With r²SCAN+rVV10, we obtain for H2 adsorbed on methylated amorphous SiO2 (a model of SiOCH), with 2.8 Si-CH3 and 1.4 OH per nm², carrying the product of O-H* + Mo(C6H6)2 → O-Mo(C6H6)(C6H6·H)* (1.45 nm² cell) (remark: one patch of a glass that a learned potential made; the slab may have a lower form) a change in the cell's dipole moment on adsorption (positive if its positive end points outward) of 0.00 e Å, a zero-point correction to the adsorption energy of 0.05 eV and a harmonic entropy of adsorption (250 °C, 1 bar) of -68 J/(mol K).